Crystal	System	Method	Remark	Result
amorphous In-Zn oxide (In:Zn = 5:1)	O atom (bonded to 2 In and 2 Zn at 2.08 to 2.36 Å), defect-free, quenched sample 3	r2SCAN with semicore states	such values missed their lab check; a learned potential made the glass	¹⁷O C_Q -2.87 MHz
amorphous In-Ga-Zn-O (In:Ga:Zn = 1:4:1)	O atom (neighbours Ga at 1.81 Å (which has 4 O), Zn at 1.92 Å (4 O), Ga at 1.97 Å (3 O); 3.49 Å from the defect) at an O vacancy with one H 3.1 Å away (charge -1; as H on metal; the missing O was bonded to 3 Ga; the metals nearest to the vacant site are Ga at 1.6 Å, Ga at 2.3 Å, Ga at 2.6 Å, Ga at 3.0 Å and Zn at 3.2 Å)	HSE06 on r2SCAN geometries	such values missed their lab check; a learned potential made the glass; it may ionize in a larger cell; metals trap two of the electrons, and in HSE06 such forms are almost never as stable as charge +1; includes a lasting rearrangement of the glass; the sign means little, as η is near 1	¹⁷O C_Q 5.71 MHz; asymmetry η$_Q$ of the quadrupole coupling tensor 0.98